First-principles data

r2SCAN meta-GGA run on NNi2Ta3W (P4mm, tetragonal), (001) surface, NSP calculation finished: surface energy = 2.50 J/m²
r2SCAN meta-GGA run on Al3Sc2W (Cmcm, orthorhombic), (110) surface finished: surface energy = 1.64 J/m²
r2SCAN meta-GGA run on Ag4Cd7CuIIn4Se15 (P1, triclinic), (010) surface finished: surface energy = 0.34 J/m²
r2SCAN meta-GGA run on NbSi2Zr2 (P4/mbm, tetragonal), (211) surface finished: surface energy = 2.17 J/m²
r2SCAN meta-GGA run on Bi4CaO9 (P2/c, monoclinic), (11-1) surface finished: surface energy = 0.59 J/m²
r2SCAN meta-GGA run on In4Pt2Sc5 (Pbam, orthorhombic), (210) surface finished: surface energy = 1.39 J/m²
r²SCAN+rVV10 run on Ga2SSe2 (R3m, rhombohedral), (11-20) surface finished: surface energy = 0.44 J/m²
r2SCAN meta-GGA run on Cu3Rh4V (C2/m, monoclinic), (11-1) surface finished: surface energy = 1.95 J/m²
r2SCAN meta-GGA run on Al2Ru (I4/mmm, tetragonal), (105) surface finished: surface energy = 2.04 J/m²
r2SCAN meta-GGA run on Al2FeIr (I4/mmm, tetragonal), (112) surface finished: surface energy = 1.94 J/m²
r2SCAN meta-GGA run on Ni5Sn4Zr4 (P-43m, cubic), (221) surface finished: surface energy = 1.89 J/m²
DFT (PBEsol) run on Cu5S3 (R-3m, rhombohedral), (0001) surface finished: surface energy = 0.19 J/m²
r2SCAN meta-GGA run on BaAg5Al7 (Imm2), (011) surface finished: surface energy = 0.86 J/m²
r2SCAN meta-GGA run on Ba3Cu2InO5ScTe2 (Cmce, orthorhombic), (010) surface (remark: may be polar) finished: surface energy = 1.13 J/m²
r2SCAN meta-GGA run on InIr2LaN (Cmcm, orthorhombic), (041) surface finished: surface energy = 1.09 J/m²
r2SCAN meta-GGA run on BeCr2O4 (Pnma, orthorhombic), (011) surface (remark: may be polar) finished: surface energy = 2.03 J/m²